DFT results

zinc blende ZnS by PET-MAD-S 1.6 (machine-learned potential) => mean lattice thermal conductivity at 300 K 46.46 W/(m K), mean lattice thermal conductivity at 300 K with a single isotope of each element 53.91 W/(m K) [expt.: thermal conductivity = 27 W/(m K) (cubic, single crystal, undoped)]
WSi3C4 (P3m1) by DFT (LDA) => volume 10.7 Å³/atom